Simulation summary

- OH-terminated α-cristobalite SiO<sub>2</sub>(101) with 4.9 single Si-OH groups per nm², band of the Si-O stretch of OH bonded to Si (one mode per cell) at the reacting site after the step O-H* + Ir(EtCp)(cod) → O-Ir(cod)* + EtCpH (cod = 1,5-cyclooctadiene), slab model with a cell area of 1.6 nm²: r2SCAN+rVV10 (remark: not checked against measurements; the product may have lower forms) IR intensity per cell with the field normal to the surface 48 km/mol